With r2SCAN, we obtain for Ti substituting for Sb (site 1 of 3) in a sheet of BiSb3Se6 (1 in 6) a theoretical widest gap near the Fermi level of 0.480 eV and a theoretical gap between filled and empty levels of 0.276 eV.

With RPBE+U, we obtain for the (001) KMnS2 surface (C2/c) (d_slab = 12.2 Å) (remark: doubtful) a work function of 4.69 eV.

Calculations on a neutral Si vacancy (V_Si) (site 5 of 5) in SnCSi14 (P-42m) (32-atom supercell, referenced to the pure elements) with MACE-MPA-0 (machine-learned potential) yield a formation energy of 1.35 eV.

Calculations on CoIr3 (Imm2) with PBE yield a density of 19.05 g/cm³, a mean distance to the nearest neighbour of 2.666 Å, a lattice constant a of 2.721 Å, a lattice constant b of 8.662 Å, a lattice constant c of 4.702 Å and a mean distance from Co to its 12 nearest neighbours of 2.695 Å.

With r2SCAN, we obtain for the (010) VMoGe4 surface (P21/m) (d_slab = 5.2 Å) a density of states within about 0.2 eV of the Fermi level of 0.901 states/eV per atom.

Calculations on a two-dimensional crystal of CaSnF2I2 (P4mm) (1L) with LDA (remark: doubtful) yield an ionization energy of 6.04 eV.

With PET-OMAD-S+D3(BJ) (machine-learned potential), we obtain for a two-dimensional crystal of epsilon-indium monoselenide (1L) a formation energy of -0.32 eV per atom.

With PBE, we obtain for Si4GeC3 (P3m1) a density of states within about 0.4 eV of the Fermi level of 0.209 states/eV per atom.

Calculations on a two-dimensional crystal of ZrSe2 (zirconium diselenide) with HSE06@PBE yield an ionization energy of 5.94 eV.

Calculations on an Y-for-Hf substitution (Y_Hf) in AgHf2Sb3 (P-4m2) (substituted fraction x = 1/8) with PBEsol yield a lattice constant a of 3.981 Å, a lattice constant c of 8.510 Å, a mean distance from the doped site to its 9 nearest neighbours of 3.093 Å and a change in volume per atom of 1.820 %.

Calculations on the (100) MgTaNbO6 surface (P-421m) (d_slab = 9.5 Å) with SCAN yield a theoretical smallest direct gap of 3.216 eV.

Calculations on a neutral N vacancy (V_N) (next to 1 Nb and 4 Ti) in TiNbCN (P-6m2) (36 atoms/cell) with AM05 yield a density of states within about 0.4 eV of the Fermi level of 0.480 states/eV per atom.